DFT results

We ran r2SCAN+rVV10 on a C atom (in C4F6, which has no bond to the surface; bonded to F and 2 C; one of 2 alike) of reacted octafluorocyclobutane (split into C4F6 (with no bond to the surface) and 2 × F (on Si)) on clean NiSi(010) surface (indexed in Pnma with b as the shortest axis) (coverage 0.89 per nm²) (remark: the thin slab distorts; the surface is metastable, as it has a lower form; other products may be lower) and found that its C–F bond length is 1.30 angstrom, its minimum C–C bond length is 1.34 angstrom, its largest bonded C–C distance is 1.50 angstrom and its height relative to the topmost heavy atom of the surface before adsorption is 3.3 angstrom.
We ran r2SCAN+rVV10 on a C atom (bonded to 3 F, and to Rh of the surface) of intact adsorbed CF3 on clean Rh(111) (coverage 1.01 per nm²) and found that its C–F bond length is 1.36 angstrom, its C–Rh bond length to the surface is 2.01 angstrom and its height relative to the topmost heavy atom of the surface before adsorption is 2.1 angstrom.